Computed values

[r²SCAN] cesium silver niobium sulfide Cs₂AgNbS₄ (Fddd): me* = 4.24 m_e
[HSE06] MgZn2O3 (P-3m1), (11-20) surface, 7.5 Å film: VBM depth below vacuum = 5.6 eV
[HISS] Nb-In compound Nb₅In (P4/mmm), (110) slab, thickness t = 9.6 Å (remark: doubtful: it includes the strain energy of another functional's geometry): γ_surf = 2.3 J/m²
[HISS] Ti5MoZn4 (P4/mmm), (110) surface, 4.5 Å film: calculated band gap = 0.0 eV
[r²SCAN] ordered Ta₀.₅Nb₀.₅Mo (P4/mmm), point defect Hf_Ta, 1 in every 8 substituted: substitutional energy = 0.5 eV
[LDA] hafnium oxide HfO₂ (P4₂/nmc), point defect Re_Hf, 1 in every 16 substituted: total magnetization of the cell = 1 Bohr magnetons, maximum site-projected spin moment = 0.462 Bohr magnetons
[HSE06] Hf₄Zr₃C₂N₅ (Cm), point defect P_C (next to 3 Hf and 3 Zr), 1 in every 6 substituted (remark: doubtful: it includes the strain energy of another functional's geometry): substitutional energy = 1.2 eV
[r²SCAN] Ti-W compound TiW₈ (I4/mmm), (110) slab, thickness t = 6.7 Å: work function φ = 4.9 eV
[HSE06] H₆Cu₃NiO₆Cl₂ (R-3m), neutral point defect V_O, pure-element reservoirs, 36-atom supercell: defect formation enthalpy ΔHf = 4.5 eV
[r²SCAN] scandium manganese oxide Sc₂Mn₂O₇ (Fd-3m), point defect Ti_Sc, 1 in every 8 substituted: total magnetization of the cell = 25 Bohr magnetons, maximum site-projected spin moment = 2.860 Bohr magnetons
[HSE06] hexagonal UPt₃: mean density of states in a window of roughly ±0.2 eV centred on EF = 0.515 states/eV per atom, spin polarization P close to the Fermi level = 67.55 %, maximum site-projected spin moment = 1.577 Bohr magnetons [lab value: ordered moment 0.02 μB (single crystal, for U, approximate, neutron diffraction)]
[HSE06] yttrium scandium carbide Y₃Sc₃C₂ (C2): formation energy from the elements = -0.3 eV per atom
[GGA-PBEsol] ordered In₀.₄Ga₀.₆N (Imm2), neutral point defect V_Ga (site 2 of 2), supercell of 30 atoms: total magnetization of the cell = 2.969 Bohr magnetons, maximum site-projected spin moment = 0.533 Bohr magnetons
[MACE-MPA-0 (machine-learned potential)] Mg3Zn4O7 (Imm2), neutral O vacancy (site 3 of 4), 28-atom cell, from the pure elements: defect formation enthalpy ΔHf = 4.7 eV
[r²SCAN] HfCu2 (I4/mmm), (110) surface, 9.2 Å film: γ_surf = 1.6 J/m²
[GGA-PBEsol] Pd-Zn compound Pd₂Zn₃ (R-3m), point defect Ga_Zn (next to 6 Pd and 8 Zn), 1 in every 21 substituted: mean density of states in a window of roughly ±0.4 eV centred on EF = 0.220 states/eV per atom
[PET-OMAD-S+D3(BJ) (machine-learned potential)] SrVSbO₆ (Cm): cell volume per atom = 14 Å³ per atom
[HSE06] Co2AlSi (Fm-3m): mean density of states in a window of roughly ±0.4 eV centred on EF = 0.216 states/eV per atom, spin polarization P close to the Fermi level = 23.13 %, maximum site-projected spin moment = 0.935 Bohr magnetons
[PBEsol+DMFT] Ir-Co compound Ir₅Co (P-62m), (10-10) slab, thickness t = 8.1 Å (remark: not the ground state): largest long-lived d-shell local moment in the paramagnetic state = 0.507 Bohr magnetons, largest equal-time local magnetic moment of any d shell = 1.574 Bohr magnetons, mass enhancement m*/m = 1.191
[r²SCAN] strontium palladium zinc phosphide Sr₂Pd₄ZnP₃ (P-4m2), point defect Cd_Pd (site 1 of 3), 1 in every 16 substituted: mean density of states in a window of roughly ±0.4 eV centred on EF = 0.429 states/eV per atom
[r²SCAN] tetragonal spinel CuCr₂O₄, point defect Ag_Cu, 1 in every 4 substituted: substitutional energy = 1.3 eV
[r²SCAN] EuBrI (Pnma), point defect S_Br, 1 in every 8 substituted: total magnetization of the cell = 55 Bohr magnetons, maximum site-projected spin moment = 6.890 Bohr magnetons
[GGA-PBEsol] SrPd3CuB (P6/mmm), Ag substituting for Pd, 1 in 18: substitutional energy = 1.2 eV
[GGA-PBEsol] pinchite (Hg₅O₄Cl₂), neutral point defect V_Hg (site 3 of 3), supercell of 44 atoms (remark: doubtful: the moment doesn't fit the electron count, so bands are partly filled on this k-mesh): total magnetization of the cell = 1.275 Bohr magnetons, maximum site-projected spin moment = 0.133 Bohr magnetons